Simulation summary

Si(100)-(2×1), with one H on each dimer atom, surface Si atom (bonded to H and 2 Si, and to O of the adsorbate; 0.1 Å above the adsorbate-free surface's top heavy atom) beside reacted CF3COOH (inserted into a surface Si-Si bond), coverage 0.85 per nm² by r2SCAN ΔSCF on r2SCAN+rVV10 geometries (remark: other products may be lower) → Si 2p3/2 XPS peak position on a binding-energy scale zeroed at the adsorbate-free surface's vacuum level and calibrated with one measured line 105.10 eV, Si 2p3/2 chemical shift referenced to the substrate's own Si 2p3/2 line 1.25 eV, initial-state component of the Si 2p3/2 binding energy shift with respect to the substrate line 0.62 eV, Si 2p3/2 final-state shift vs. the substrate line 0.63 eV